DFT results

- dication [Cu(C3H4N2)2(H2O)4]²⁺ in water, octahedral, doublet, ligand bound by 2 ring N, protonated at ring N ×2; ligand, in any protonation state: pyrazole: B3LYP-D4/C-PCM with 12 explicit outer waters mean Cu–N_ring bond distance 2.011 Å, ⟨r(Cu–OH2)⟩ 2.244 Å, number of solute–outer water hydrogen bonds with the solute as donor 8, number of hydrogen bonds accepted from outer-sphere water molecules 1
- amorphous InGaZnO4 of low density (5.53 g/cm³), O vacancy (charge +1; the missing O was bonded to 1 In, 1 Ga and 1 Zn; nearest metals In at 2.3 Å, Zn at 2.3 Å, Ga at 2.6 Å, Zn at 3.2 Å and Zn at 3.4 Å): r2SCAN (remark: not checked against measurements; a learned potential made the glass; it may ionize in a larger cell) RMS field spread σ_B of the whole In, Ga and H EPR hyperfine pattern about its center of gravity 532.5 mT, residual In, Ga and H hyperfine-induced ESR width without the dominant nucleus (SD of the full spectrum about its centre) 25.1 mT, spin PR (fraction of the ~170-atom supercell) 0.034
- amorphous InGaO_x (In/Ga = 1/5), O atom (bonded to 3 Ga; 2.79 Å from the defect) at an O vacancy holding one H (charge -1; as H on metal; the missing O was bonded to 3 Ga; nearest metals Ga at 1.9 Å, Ga at 2.0 Å, Ga at 2.6 Å, Ga at 3.2 Å and Ga at 3.4 Å): r2SCAN (remark: such values missed their lab check; a learned potential made the glass; metals trap two of the electrons, and in HSE06 such forms are almost never as stable as charge +1) ¹⁷O quadrupolar coupling constant C_Q 5.40 MHz, asymmetry η_Q of the quadrupole coupling tensor 0.09
- SiH3SiH2 on the Si-terminated (111) facet of TiSi2 (C54 structure) after preadsorption of 3.7 N(CH3)2 per nm², simulation cell of 1.36 nm² in the surface plane: rev-vdW-DF2 net adsorbate charge (Bader partitioning of the electron density) -0.34 e, change in surface work function after adsorption 0.26 eV, wavenumber of the stiffest harmonic adsorbate mode 2164 1/cm
- reaction BH2(NH3)(g) + e⁻ → BH(NH3)(g) + H⁻(g): PBE0-D3(BJ)//ωB97X-D3(BJ) (remark: not checked against measurements; a ground state's spin is unsure) 0 K thermochemical threshold energy 3.72 eV
- Y substituting for Hf at the 180° domain wall on (010) in ferroelectric orthorhombic (Pca2_1) Hf0.5Zr0.5O2, for a defect in the -1 charge state at (0, 0, 0) of the nonpolar parent cell, one per 53 Å² of wall, cation layers alternating along c, tetragonal distortion inverted, polar layers in registry, Pbca-like wall advancing as O moves through the cation plane: r2SCAN on r2SCAN+rVV10 geometries (remark: not checked against measurements; uncorrected for its images' field, which can attract the wall) domain-wall step barrier through the defect, easier direction 0.879 eV, barrier to the wall stepping through the defect in the less favorable direction 0.913 eV, overall energy barrier for the domain wall to pass the defect, easier direction 0.879 eV, overall energy barrier for the domain wall to pass the defect, harder direction 0.913 eV
- amorphous InZnO_x (In/Zn = 1/1), Zn atom (bonded to 4 O; 3.14 Å from the defect) at an O vacancy (charge +2; the missing O was bonded to 2 In and 2 Zn; nearest metals Zn at 2.1 Å, In at 2.3 Å, In at 2.5 Å, Zn at 3.0 Å and Zn at 3.1 Å): r2SCAN (remark: not checked against measurements; a learned potential made the glass; without the cell's charged background, about 0.2 eV higher per unit of positive charge; with the core hole its sign may differ) initial-state Zn 1s core-level shift (CLS) from the mean Zn binding energy in the defect-free film 0.21 eV, Zn 1s binding energy shift without final-state effects, relative to the same atom in the absence of the defect 0.12 eV
- ZnO [P6_3mc], phosphorus on an oxygen site at an I1-type (0001) stacking fault, charge state -1: r2SCAN net atomic charge of P from Bader analysis, site nearest the fault plane -0.98 e, distance between phosphorus and its closest atom, for P on the site nearest the fault plane 2.206 Å, QTAIM charge of P at a site remote from the fault -0.99 e, P nearest-neighbour distance far from the fault plane 2.206 Å